Simulation summary

Crystal  Space group  System  Theory  Remark  Result
NaAg₃HfS₄  P4̄3m, No. 215  -  MACE-MPA-0 (machine-learned potential)  -  mean atomic volume 26.1 Å³/atom
CdAt₂  R3̄m, No. 166  at 1 GPa  optB88-vdW  -  calculated lowest direct band-gap energy E_dir 1.443 eV
ordered Zr₀.₅Ti₀.₅Te₂  P2/m, No. 10  -3% uniaxial strain along [001]  optB88-vdW  -  elastic strain energy 6.106 meV/atom; axial stress under uniaxial loading (tensile positive) -2.208 GPa
ordered HgS₀.₇₅Se₀.₂₅  Pmn2₁, No. 31  -  r2SCAN+D4  -  ΔE_f -0.25 eV per atom
VFe₂  Immm, No. 71  -  r2SCAN  doubtful; without LO-TO splitting  highest Γ-point phonon frequency 302 cm^-1
Ga₂TaAsO₈  Cmmm, No. 65  -2.4% biaxial strain in the (010) plane  PBEsol  -  lowest ω_opt(Γ) (< 0 if imaginary) -100.8 cm^-1; average high-frequency dielectric constant 4.846; static refractive index n(0) averaged over directions 2.201
HgTlBiSnBr₄  Cm, No. 8  -  SG4  doubtful: it relaxed to a cell whose proportions differ from the given one's by over 8%  directionally averaged hole effective mass (harmonic mean) 0.581 m₀
Cs2CaMnBr6  P-3m1  -  r2SCAN  -  lowest ω_opt(Γ) (< 0 if imaginary) 30.36 cm^-1